Crystal, System, Functional, Remark, Initial-state In 1s binding energy relative to the average for indium in the defect-free film [eV], Initial-state chemical shift of the In 1s XPS binding energy from the same atom's defect-free value [eV]
reduced-density amorphous InGaZnO4 (ρ = 5.24 g cm⁻³), "In atom (bonded to 6 O; 3.86 Å from the defect) at an O vacancy (charge 0; the missing O was bonded to 1 In, 2 Ga and 1 Zn; nearest metals Zn at 1.7 Å, Ga at 1.8 Å, Ga at 1.9 Å, In at 2.5 Å and Zn at 3.7 Å)", r²SCAN, not checked against measurements; a learned potential made the glass; with the core hole its sign may differ, -0.21, -0.26